DFT results

Q: What does ωB97M-V/SMD//B3LYP-D4 give for the fourth intermediate in the aqueous cleavage of the Ge-O bond of Ge(OH)F2-OGe(OH)3 (a cluster model of GeO2) by H3PO4 (3 further explicit waters, etchant at 1 mol/L, associative path; at this point: adduct)?
A: The Ge(central)–O(leaving) Wiberg index is 0.35.

Q: What does ωB97M-V/SMD//B3LYP-D4 give for the second transition state in the aqueous cleavage of the Ge-O bond of GeH(SiH3)2-OH (a cluster model of SiGe) by OH⁻ (3 further explicit waters, etchant at 1 mol/L, associative path; at this point: Ge-O breaks and H transfer)?
A: The Ge(central)–O(leaving) Wiberg index is 0.18, the charge of the central Ge in Knizia's intrinsic atomic orbital scheme is 0.48 e and the q_IAO(leaving O) is -0.88 e.

Task: estimate the ωB97M-V/SMD//B3LYP-D4 result for the fifth transition state in the aqueous cleavage of the Ge-O bond of GeF3-OSi(OH)3 (a cluster model of a silicate of Ge) by water (3 further explicit waters, in pure water, associative path; at this point: Ge-O breaks and H transfer).
Answer: Ge(central)–O(leaving) Wiberg index 0.08, charge of the central Ge in Knizia's intrinsic atomic orbital scheme 1.85 e and q_IAO(leaving O) -0.88 e